Simulation summary

C7H6BrN3O4S2 (P1) by r2SCAN+D3(BJ) → volume 11.4 Å³ per atom